{"formula": "gas-phase cleavage of the parent ion MoCl(NH2)⁺ into the fragment ion Mo(NH2)⁺ and atomic Cl", "xc": "ωB97M-V//ωB97X-D3(BJ)", "remark": "not checked against measurements", "dissociation energy at 0 K [eV]": 3.53}
{"formula": "the gas-phase dissociation AlH2(NEt2)⁻ → AlH(NEt2) + H⁻", "xc": "ωB97M-V//ωB97X-D3(BJ)", "remark": "not checked against measurements; the ion is at best metastable", "dissociation energy at 0 K [eV]": 2.83}